Calculated properties

optB86b-vdW predicts that 3L WSe2 (AbA BaB AbA) (stacking sequence read from the bottom up, capital letters denote anions) (remark: not checked against measurements) has a lattice constant (fixed at the monolayer value) of 3.297 Å, an E_b per interface of 25.35 meV/Å^2, a dipole potential step (upper vacuum relative to lower vacuum) of 0.0 mV and a 2D sheet polarization normal to the plane (positive toward the top) of 0.000 pC/m.
rev-vdW-DF2 predicts that R-type 2L-BN in a sliding-induced stacking transition from Ab Bc to Ab Ca (biaxially strained by -1%, stacking written from the bottom layer up, anion sites capitalized) (remark: not checked against measurements) has an a (constrained to the lattice constant of an identically strained monolayer) of 2.484 Å, a change in the electrostatic potential discontinuity, top-side minus bottom-side vacuum of -254.2 mV, a switchable 2D polarisation (half the magnitude of the change in vertical dipole per unit area) of 1.125 pC/m, a monolayer C11^2D of 309.0 N/m and a monolayer C12^2D of 76.3 N/m.
r²SCAN+rVV10 gives a 4-layer WS2 slab with the stacking sequence AbA BcB CbC AcA (stacking sequence read from the bottom up, capital letters denote anions) a lattice constant (fixed at the monolayer value) of 3.173 Å.
DFT-r2SCAN predicts that an α-In2Se3-type monolayer of Ga2Se3 (at +4% biaxial strain, relaxed from a polar start, fourfold metal below and sixfold above) (remark: not checked against measurements; another form is lower than the polar one) has an in-plane lattice parameter a of 3.945 Å, a thickness measured from the bottom atomic plane to the top atomic plane of 6.15 Å, a height of the middle anion above the metals' mean of 0.381 Å, a 2D sheet polarization normal to the plane (positive toward the top) of -10.03 pC/m, an electrostatic potential difference (top vacuum minus bottom vacuum) of -1.133 V and a mean in-plane 2D stress (positive if tensile) of 4.46 N/m.
optB86b-vdW gives a bilayer of α-In2Se3 (fourfold side down) sliding from AbBcA BcCaB to AbBcA CaAbC stacking (sites lettered from the bottom, anions in capitals) (remark: not checked against measurements; a layer's own planes slip at some shifts, so it may keep its form only by symmetry) a lattice constant (fixed at the monolayer value) of 4.047 Å.
rev-vdW-DF2 predicts that a 5-layer stack of MoS2 in AbA BcB AbA CaC AbA stacking (sites lettered from the bottom, anions in capitals) (remark: not checked against measurements) has a lattice constant (fixed at the monolayer value) of 3.163 Å, an E_b per interface of 22.66 meV/Å^2, a dipole potential step (upper vacuum relative to lower vacuum) of 0.2 mV and a 2D sheet polarization normal to the plane (positive toward the top) of 0.002 pC/m.
rev-vdW-DF2 gives a 3-layer stack of InSe in AbbA CaaC AccA stacking (stacking sequence read from the bottom up, capital letters denote anions) (remark: not checked against measurements) a lattice constant (fixed at the monolayer value) of 4.035 Å, an E_b per interface of 15.68 meV/Å^2, a dipole potential step (upper vacuum relative to lower vacuum) of 7.1 mV and a 2D sheet polarization normal to the plane (positive toward the top) of 0.063 pC/m.